Computed values

compound & symmetry & functional & result \\
\hline
Hf$_{3}$Ti$_{2}$Zn$_{3}$ & Immm, #71 & r2SCAN & main component V$_{zz}$ of the EFG tensor at Ti 1.44 ×10²¹ V/m²; η$_{Q}$(Ti) 0.57; size of the Ti NMR quadrupolar coupling C$_{Q}$ 8.62 MHz; max. NQR freq. (Ti) 1.78 MHz \\
Co$_{2}$Fe$_{3}$V(PO$_{4}$)$_{6}$ & P1, #1 & r²SCAN+U & main component V$_{zz}$ of the EFG tensor at V 0.73 ×10²¹ V/m²; η$_{Q}$(V) 0.70; size of the V NMR quadrupolar coupling C$_{Q}$ 0.923 MHz; max. NQR freq. (V) 0.187 MHz \\
Cu5P & C2/m & r2SCAN & main component V$_{zz}$ of the EFG tensor at P -0.72 ×10²¹ V/m²; η$_{Q}$(P) 0.54 \\
LiBaScS$_{3}$ & Cmcm, #63 & r2SCAN & main component V$_{zz}$ of the EFG tensor at Li -0.028 ×10²¹ V/m²; η$_{Q}$(Li) 0.42; size of the Li NMR quadrupolar coupling C$_{Q}$ 0.027 MHz; max. NQR freq. (Li) 0.014 MHz; main component V$_{zz}$ of the EFG tensor at Ba 4.32 ×10²¹ V/m²; η$_{Q}$(Ba) 0.15 \\
KCdZn$_{2}$(BO$_{3}$)$_{2}$F & P-31c, #163 & r2SCAN & main component V$_{zz}$ of the EFG tensor at Zn 8.65 ×10²¹ V/m²; η$_{Q}$(Zn) 0.00; size of the Zn NMR quadrupolar coupling C$_{Q}$ 25.5 MHz; max. NQR freq. (Zn) 7.66 MHz; main component V$_{zz}$ of the EFG tensor at B 2.61 ×10²¹ V/m²; η$_{Q}$(B) 0.00 \\
K$_{8}$ThMo$_{6}$O$_{24}$ & P-1, #2 & r2SCAN & main component V$_{zz}$ of the EFG tensor at Th 36.5 ×10²¹ V/m²; η$_{Q}$(Th) 0.76; size of the Th NMR quadrupolar coupling C$_{Q}$ 2744 MHz; max. NQR freq. (Th) 755 MHz \\
BiPtF$_{7}$ & P2$_{1}$/c, #14 & r2SCAN & main component V$_{zz}$ of the EFG tensor at Bi -13.0 ×10²¹ V/m²; η$_{Q}$(Bi) 0.31; size of the Bi NMR quadrupolar coupling C$_{Q}$ 132 MHz; max. NQR freq. (Bi) 21.9 MHz \\
K$_{3}$Ca$_{2}$VF$_{9}$ & P-3m1, #164 & r²SCAN+U & main component V$_{zz}$ of the EFG tensor at Ca -0.24 ×10²¹ V/m²; η$_{Q}$(Ca) 0.00; size of the Ca NMR quadrupolar coupling C$_{Q}$ 0.237 MHz; max. NQR freq. (Ca) 0.051 MHz; main component V$_{zz}$ of the EFG tensor at V 0.148 ×10²¹ V/m²; η$_{Q}$(V) 0.00 \\
NdTaO4 & C2/c & r2SCAN & main component V$_{zz}$ of the EFG tensor at Ta -26.3 ×10²¹ V/m²; η$_{Q}$(Ta) 0.11; size of the Ta NMR quadrupolar coupling C$_{Q}$ 2019 MHz; max. NQR freq. (Ta) 432 MHz \\
Rb$_{2}$NiWS$_{4}$ & Fddd, #70 & r²SCAN+rVV10 & main component V$_{zz}$ of the EFG tensor at Rb -2.57 ×10²¹ V/m²; η$_{Q}$(Rb) 0.52; size of the Rb NMR quadrupolar coupling C$_{Q}$ 8.29 MHz; max. NQR freq. (Rb) 4.33 MHz; main component V$_{zz}$ of the EFG tensor at Ni -2.86 ×10²¹ V/m²; η$_{Q}$(Ni) 0.05 \\
FeSO$_{3}$ & Pnma, #62 & r²SCAN+U & main component V$_{zz}$ of the EFG tensor at Fe 16.1 ×10²¹ V/m²; η$_{Q}$(Fe) 0.47; main component V$_{zz}$ of the EFG tensor at S -22.7 ×10²¹ V/m²; η$_{Q}$(S) 0.07; size of the S NMR quadrupolar coupling C$_{Q}$ 38.0 MHz; max. NQR freq. (S) 19.0 MHz \\
Sc$_{2}$Fe$_{3}$Ru & R-3m, #166 & r2SCAN & main component V$_{zz}$ of the EFG tensor at Sc 0.29 ×10²¹ V/m²; η$_{Q}$(Sc) 0.00; size of the Sc NMR quadrupolar coupling C$_{Q}$ 1.54 MHz; max. NQR freq. (Sc) 0.330 MHz; main component V$_{zz}$ of the EFG tensor at Fe -5.64 ×10²¹ V/m²; η$_{Q}$(Fe) 0.01 \\
Sr$_{3}$Au$_{2}$Zn & Pnma, #62 & r2SCAN & main component V$_{zz}$ of the EFG tensor at Zn 4.61 ×10²¹ V/m²; η$_{Q}$(Zn) 0.11; size of the Zn NMR quadrupolar coupling C$_{Q}$ 13.6 MHz; max. NQR freq. (Zn) 4.07 MHz \\
Sc$_{2}$Cu$_{3}$Ga & R-3m, #166 & r2SCAN & main component V$_{zz}$ of the EFG tensor at Sc -0.46 ×10²¹ V/m²; η$_{Q}$(Sc) 0.00; size of the Sc NMR quadrupolar coupling C$_{Q}$ 2.47 MHz; max. NQR freq. (Sc) 0.528 MHz; main component V$_{zz}$ of the EFG tensor at Cu -1.46 ×10²¹ V/m²; η$_{Q}$(Cu) 0.65 \\
TiV$_{2}$B$_{2}$ & P4/mbm, #127 & r2SCAN & main component V$_{zz}$ of the EFG tensor at Ti 2.54 ×10²¹ V/m²; η$_{Q}$(Ti) 0.00; size of the Ti NMR quadrupolar coupling C$_{Q}$ 15.1 MHz; max. NQR freq. (Ti) 3.25 MHz; main component V$_{zz}$ of the EFG tensor at V 0.82 ×10²¹ V/m²; η$_{Q}$(V) 0.37 \\
Hf$_{4}$CuInC$_{2}$ & P-6m2, #187 & r2SCAN & main component V$_{zz}$ of the EFG tensor at Cu -5.26 ×10²¹ V/m²; η$_{Q}$(Cu) 0.00; size of the Cu NMR quadrupolar coupling C$_{Q}$ 28.0 MHz; max. NQR freq. (Cu) 14.0 MHz; main component V$_{zz}$ of the EFG tensor at In -24.7 ×10²¹ V/m²; η$_{Q}$(In) 0.00 \\
YAg$_{3}$Zn & P2$_{1}$/m, #11 & r2SCAN & main component V$_{zz}$ of the EFG tensor at Y 1.21 ×10²¹ V/m²; η$_{Q}$(Y) 0.71; main component V$_{zz}$ of the EFG tensor at Zn -2.15 ×10²¹ V/m²; η$_{Q}$(Zn) 0.68; size of the Zn NMR quadrupolar coupling C$_{Q}$ 6.35 MHz; max. NQR freq. (Zn) 1.77 MHz \\
CeMn2Ge4O12 & P4/nbm & r²SCAN+U & main component V$_{zz}$ of the EFG tensor at Mn 7.49 ×10²¹ V/m²; η$_{Q}$(Mn) 0.12; size of the Mn NMR quadrupolar coupling C$_{Q}$ 59.8 MHz; max. NQR freq. (Mn) 17.9 MHz; main component V$_{zz}$ of the EFG tensor at Ge -7.79 ×10²¹ V/m²; η$_{Q}$(Ge) 0.33 \\
RbTlCaBr$_{4}$ & I4mm, #107 & r²SCAN+rVV10 & main component V$_{zz}$ of the EFG tensor at Rb -2.54 ×10²¹ V/m²; η$_{Q}$(Rb) 0.00; size of the Rb NMR quadrupolar coupling C$_{Q}$ 8.18 MHz; max. NQR freq. (Rb) 4.09 MHz; main component V$_{zz}$ of the EFG tensor at Tl -12.2 ×10²¹ V/m²; η$_{Q}$(Tl) 0.00 \\
CrCo$_{5}$ & Cm, #8 & r2SCAN & main component V$_{zz}$ of the EFG tensor at Cr -0.59 ×10²¹ V/m²; η$_{Q}$(Cr) 0.04; size of the Cr NMR quadrupolar coupling C$_{Q}$ 2.15 MHz; max. NQR freq. (Cr) 1.08 MHz \\
Li$_{2}$Pr$_{2}$Ge$_{3}$ & Cmcm, #63 & r2SCAN & main component V$_{zz}$ of the EFG tensor at Li -0.06 ×10²¹ V/m²; η$_{Q}$(Li) 0.42; size of the Li NMR quadrupolar coupling C$_{Q}$ 0.059 MHz; max. NQR freq. (Li) 0.031 MHz \\
LaCrF$_{7}$ & P2$_{1}$/c, #14 & r²SCAN+U & main component V$_{zz}$ of the EFG tensor at La -8.64 ×10²¹ V/m²; η$_{Q}$(La) 0.80; size of the La NMR quadrupolar coupling C$_{Q}$ 43.0 MHz; max. NQR freq. (La) 8.59 MHz; main component V$_{zz}$ of the EFG tensor at Cr -11.1 ×10²¹ V/m²; η$_{Q}$(Cr) 0.07 \\
SrSn$_{2}$S$_{3}$ & P2$_{1}$/c, #14 & r²SCAN+rVV10 & main component V$_{zz}$ of the EFG tensor at Sr 2.17 ×10²¹ V/m²; η$_{Q}$(Sr) 0.60; size of the Sr NMR quadrupolar coupling C$_{Q}$ 16.0 MHz; max. NQR freq. (Sr) 2.59 MHz \\
Fr$_{2}$KScCl$_{6}$ & Fm-3m, #225 & r²SCAN+rVV10 & main component V$_{zz}$ of the EFG tensor at Fr 0.00 ×10²¹ V/m²; main component V$_{zz}$ of the EFG tensor at K 0.00 ×10²¹ V/m²; main component V$_{zz}$ of the EFG tensor at Sc 0.00 ×10²¹ V/m²; main component V$_{zz}$ of the EFG tensor at Cl 4.46 ×10²¹ V/m²; η$_{Q}$(Cl) 0.00; size of the Cl NMR quadrupolar coupling C$_{Q}$ 8.81 MHz \\